Computed values

Co3Fe3Cu2 [Cmmm, #65]
functional: PET-OMat-S (machine-learned potential)
remark: without LO-TO splitting
highest optical phonon frequency at Γ: 279 cm⁻¹

Sr4GeS5 [I4/m, #87]
functional: DFT-LDA
remark: doubtful: it includes the strain energy of another functional's geometry
formation energy per atom: -2.0 eV per atom

SrNbSe3 [Pm-3m, #221]
functional: rSCAN
cell volume per atom: 26 A^3/atom

Ti2MnFeIr2Al2 [P-4m2]
functional: PET-OMat-S (machine-learned potential)
polycrystalline shear modulus in the Voigt-Reuss-Hill approximation: 103.6 GPa
Hill Young's modulus E_H: 265.8 GPa
elastic stiffness constant C11: 345.8 GPa
elastic stiffness constant C12: 123.0 GPa
elastic stiffness constant C13: 141.8 GPa
elastic stiffness constant C33: 330.2 GPa

CaCuFeGe2 [I-4m2, #119]
functional: r2SCAN meta-GGA
remark: not the ground state
electronic density of states near the Fermi level (within about 0.2 eV): 0.546 states/eV per atom
spin polarisation of the electronic states near the Fermi level: -40.18 %
highest spin moment of any atom: 2.828 μ_B

Pb2BiTaO6 [C2/m, #12]
functional: MACE-MPA-0+D3(BJ) (machine-learned potential)
cell volume per atom: 15 A^3/atom

potassium oxopentachloromolybdate(V) (K2MoOCl5) [I4mm, #107], under uniaxial strain of -3% in the [100] direction, other dimensions fixed
functional: revTPSS
highest spin moment of any atom: 0.000 μ_B

BaSrZn2Sn2 [P-3m1]
functional: MACE-MPA-0 (machine-learned potential)
elastic stiffness constant C44: 26.20 GPa
Hill-averaged Poisson ratio: 0.239
v_L (polycrystal): 3.346 km/s
shear sound speed (polycrystalline): 1.960 km/s
Θ_D (elastic): 208.1 K

MgCoIrSn [F-43m]
functional: r2SCAN meta-GGA
elastic stiffness constant C12: 119.7 GPa
elastic stiffness constant C44: 96.11 GPa
highest spin moment of any atom: 1.373 μ_B
Hill-averaged Poisson ratio: 0.311
v_L (polycrystal): 4.541 km/s
shear sound speed (polycrystalline): 2.379 km/s

scandium(III) telluride (Sc2Te3) [Fddd, #70]
functional: HSEsol
calculated VBM–CBM gap: 0.3 eV

ScPt5As [P4/mmm, #123]
functional: DFT (PBEsol)
electronic density of states near the Fermi level (within about 0.2 eV): 0.210 states/eV per atom
polycrystalline shear modulus in the Voigt-Reuss-Hill approximation: 82.06 GPa
Hill Young's modulus E_H: 218.6 GPa
elastic stiffness constant C11: 309.9 GPa
elastic stiffness constant C12: 176.9 GPa
elastic stiffness constant C13: 169.8 GPa

Ti4FeAl2O [P-3m1]
functional: r2SCAN meta-GGA
remark: doubtful
cell volume per atom: 14 A^3/atom